Calculated properties

At the OFR2 level, TaGeAs [P3212] shows a density of states within about 0.4 eV of the Fermi level of 0.429 states/eV per atom and an energy of mixing from TaGe2 and TaAs2 in the P6222 structure of 7.751 meV/atom.
At the r²SCAN+rVV10 level, V5Co [P2/m] shows a density of states within about 0.4 eV of the Fermi level of 1.041 states/eV per atom.
At the DFT-r2SCAN level, BaWO3 [Pm-3m] shows a volume of 13 Å³/atom.
At the HISS level, Na2In2OSe3 [C2] (in the Na2Ga2OSe3 lattice) (remark: without LO-TO splitting) shows a highest zone-center phonon frequency of 600 cm-1.